Compound & Case & Functional & Remark & kL (T = 300 K, boundary scattering length 20 nm) [W/m-K] & kL (T = 300 K, boundary scattering length 100 nm) [W/m-K] & kL (T = 300 K, boundary scattering length 1000 nm) [W/m-K] \\
\hline
zinc-blende GeSi & yttrium-for-silicon substitution (Y_Si), ordered supercell, defect charge +1, Y displaced from the lattice site after relaxation, defect density 1e20 cm^-3, excluding scattering by free carriers & r2SCAN + T-matrix and Boltzmann transport & this method missed its lab check on dopants that give free carriers; rough, as its electronic state depends on the k-points; the real, disordered material conducts heat much less well; sensitive to a small gap between the defect's levels & 6.47 & 11.3 & 17.0 \\